third transition state in the aqueous cleavage of the Ga-O bond of Ga(OH)2(H2O)-OGa(OH)2(H2O) (a cluster model of Ga2O3) by two HF, 3 further explicit waters, etchant at 1 mol/L, its parts already together, a path on which the metal first binds the new group; at this point: Ga-O breaks / ωB97M-V/SMD//B3LYP-D4 / WBI of the Ga–O bond to the leaving group 0.06